DFT results

compound  symmetry  case  method  remark  result
rock-salt TiC  Fm-3m  Rh on Ti's site  RPBE  not checked against measurements  trace of the relaxation volume tensor -0.4 Å³; slope of the defect formation energy versus biaxial strain in the (001) plane (tensile positive) 10 meV/%; strain derivative of the defect formation energy under uniaxial tension along [100] 4 meV/%
HfO<sub>2</sub> (amorphous)  -  reaction Hf-O + H2O → Hf-OH + H-O of one molecule with one Hf-O bond, one bond chosen as representative, 2.48 Å long, coordination 7 O at the attacked Hf and 3 Hf at the leaving O, angles to the bond at that O 96° and 138°  PBE0-D3(BJ) on r²SCAN+rVV10 geometries  a learned potential made the glass  computed Γ-point band gap of the cell before the molecule is introduced 6.11 eV; computed supercell band gap at Γ with the unreacted molecule nearby 6.24 eV; computed HOMO–LUMO gap of the transition-state cell at Γ 6.22 eV
reaction Ni(CO)<sub>2</sub>(NH<sub>3</sub>)(g) + e⁻ → Ni(CO)<sub>2</sub>(g) + NH<sub>3</sub>⁺(g) + 2e⁻  -  -  PBE0-D3(BJ)//ωB97X-D3(BJ)  not checked against measurements  thermochemical onset at 0 K 10.95 eV
the gas-phase reaction Co(dmp)3 → Co(dmp)2 + dmp  -  dmp: 3-dimethylaminopropyl  ωB97M-V//PBE0-D3(BJ)  not checked against measurements; a ground state's spin is unsure  ΔH<sub>diss</sub>(298 K) of the bond 117.1 kJ/mol; Gibbs free energy change of the reaction at 298 K and 1 bar 45 kJ/mol; Gibbs free energy change of the reaction at 500 K and 1 bar -5 kJ/mol; Gibbs free energy change of the reaction at 700 K and 1 bar -54 kJ/mol
O<sub>2</sub> on the Si-terminated IrSi(011) surface (axes b < a < c)  -  -  detailed balance with unit sticking on r²SCAN+rVV10//rev-vdW-DF2  the same calculation in rev-vdW-DF2 missed its lab check on binding energies; some starts fell apart, so it may be short-lived  log10 of the thermal desorption rate constant k<sub>des</sub> in s⁻¹ at 200 °C -6.0; log10 of the thermal desorption rate constant k<sub>des</sub> in s⁻¹ at 300 °C -2.1; log10 of the thermal desorption rate constant k<sub>des</sub> in s⁻¹ at 400 °C 0.6
oxidation by aqueous HO<sub>2</sub>⁻ of the Ge–Ge bond in germanium modeled as a Ge(GeH<sub>3</sub>)F<sub>2</sub>–GeH<sub>3</sub> cluster  -  stepwise oxidative pathway, 1 M etchant, 3 added explicit waters  ωB97M-V/SMD//B3LYP-D4  this method missed its lab check; no saddle was found, so a constrained structure stands in for it  Gibbs energy of activation Δ‡G for TS1 measured from the isolated reactants (formation of the Ge-O bond, 25 °C) 17.9 kJ/mol
clean Si(111)-2×2 with adatoms  -  band of the Si-Si stretch of SiH3 bonded to Si (mixed with the motion of the slab's own bonds; 2 modes per cell) at the reacting site after the step Si2H6(g) → SiH3* + SiH3* (at an adatom and the nearest rest atom (bare Si and bare Si)), slab model with a cell area of 1.5 nm²  r²SCAN+rVV10  the product may have lower forms; less sure, as it couples to atoms that were held  lowest harmonic normal-mode frequency within the band 457 cm^-1; upper end of the band's harmonic frequency range 478 cm^-1
HfMoSi  Pnma  r2SCAN structure, axes b < a < c  HSE06  -  average carrier speed at the Fermi level 5.02 ×10⁵ m/s
a-InGaZnO<sub>4</sub>  -  Zn atom (bonded to 4 O; 3.30 Å from the defect) at interstitial H (charge -1; as H on metal; nearest metals Ga at 1.6 Å, Zn at 1.8 Å, Zn at 2.9 Å, Zn at 3.2 Å and Zn at 3.3 Å)  HSE06 on r²SCAN geometries  such values missed their lab check; a learned potential made the glass; the structure isn't a minimum in HSE06; usually not the lowest form at this charge; the sign means little, as η is near 1  ⁶⁷Zn quadrupolar coupling constant C_Q 14.5 MHz
bare Pnma-NiSi(010) (shortest cell edge along b)  -  Cl atom (bonded to Ta, and to Si of the surface) of intact adsorbed TaCl5, coverage = 0.89/nm2  r²SCAN+rVV10  the thin slab distorts; the surface is metastable, as it has a lower form; at best metastable, as a reacted form is lower  r(Cl-Ta) 2.62 Å; length of the Cl-Si bond to the substrate 2.18 Å; vertical distance above the highest heavy atom of the adsorbate-free surface 1.9 Å
amorphous InGaZnO_x (In/Ga/Zn molar ratio 5/1/6)  -  Zn atom (bonded to 4 O; 3.80 Å from the defect) at an O vacancy (charge 0; the missing O was bonded to 1 In, 1 Ga and 2 Zn; nearest metals Ga at 1.7 Å, In at 1.8 Å, Zn at 1.9 Å, Zn at 2.8 Å and Zn at 2.9 Å)  r²SCAN  not checked against measurements; a learned potential made the glass; with the core hole its sign may differ  initial-state zinc 1s core-electron binding energy minus its mean value in the film without defects -0.18 eV; initial-state chemical shift of the Zn 1s XPS binding energy from the same atom's defect-free value -0.06 eV
dissociation of adsorbed TiF<sub>4</sub> into TiF<sub>3</sub>* and F* on Si-terminated C54 TiSi<sub>2</sub>(111)  -  -  optB88-vdW//rev-vdW-DF2  the same calculation in rev-vdW-DF2 missed its lab check; an earlier saddle may be higher  reaction barrier measured from the adsorbed reactant 0.12 eV; apparent activation energy relative to the gas-phase reactant -0.19 eV